Calculated properties

Crystal & Functional & Reactant Pt-C distance to the leaving group [Å] & Total Wiberg-Mayer bond order to the leaving ligand & Relaxed force constant of the breaking bond [N/m] & Total Bader charge of the departing ligand in the reactant complex [e] & Electronic dissociation energy to unrelaxed fragments [kJ/mol] \\
\hline
gas-phase reaction Pt(CO)3(PEt3) → Pt(CO)2(PEt3) + CO & PBE0-D3(BJ) & 1.924 & 0.76 & 255 & -0.16 & 186 \\